Simulation summary

the calcium tin selenide CaSnSe₂ (No. 166) was studied in r²SCAN+rVV10, where its magnetic moment equals 0.00 μ_B/atom. the niobium vanadium oxide NbVO₄ (No. 113) was studied in r²SCAN+rVV10, where its magnetic moment equals 0.00 μ_B/atom. the cesium gold arsenide Cs₅AuAs₂ (No. 166) was studied in hybrid DFT (HSE06), where its calculated bandgap equals 1.39 eV. Within r²SCAN+rVV10, SrCu3O4 (Cmmm) is found to have a magnetic moment of 0.00 μ_B/atom. Rb₃(OH)₃·2H₂O (No. 6) was studied in hybrid DFT (HSE06), where its calculated bandgap equals 5.61 eV. the potassium yttrium manganese telluride KYMn₂Te₄ (No. 8) was studied in DFT (r2SCAN), where its volume per atom equals 32.5 Å3/atom. CsNiF4 (Pbam) was studied in DFT (r2SCAN), where its formation energy per atom equals -2.40 eV/atom. Within r²SCAN+rVV10, KTi3Cl6 (C2/m) is found to have a density ρ of 2.82 g/cc and a cohesive energy of 4.15 eV/atom.